DFT results

1. monoclinic KAgHgS$_2$ (C2/m, no. 12), biaxially strained by +3% in the (010) plane: HSE06 computed direct band gap 1.181 eV, strain-induced change in total energy 3.968 meV atom⁻¹, average of the two in-plane principal stresses (tension taken as positive) 0.805 GPa
2. rhombohedral Sc$_4$InAl$_2$N$_7$ (R-3m, no. 166), external pressure of 1.5 GPa: PBEsol computed direct band gap 1.487 eV
3. C7H3BrN4 (P21), at 1.5 GPa: optB86b-vdW computed direct band gap 2.859 eV
4. trigonal ordered ZnSe$_{0.5}$Te$_{0.5}$ (P3m1, no. 156): r2SCAN50 computed direct band gap 3.905 eV; vs experimental value: ZnSe0.5Te0.5 (alloy, F-43m): band gap 2.3 eV
5. monoclinic Mg$_2$Pb$_5$S$_5$Se$_2$ (Cm, no. 8): GW (G₀W₀@PBEsol) computed direct band gap 1.109 eV
6. triclinic C$_8$H$_5$ClN$_4$ (P-1, no. 2): LDA computed direct band gap 2.490 eV
7. monoclinic LaInCu$_2$Te$_4$ (P2/m, no. 10): M08-HX computed direct band gap 2.662 eV, median optical excitation energy 6.134 eV
8. rock-salt ScN (Fm-3m), +0.75% biaxial strain in the (110) plane: HSE06 computed direct band gap 1.954 eV, strain-induced change in total energy 2.003 meV atom⁻¹, average of the two in-plane principal stresses (tension taken as positive) 3.744 GPa; vs experimental value: unstrained ScN (rock-salt, Fm-3m): smallest direct gap 2.1 eV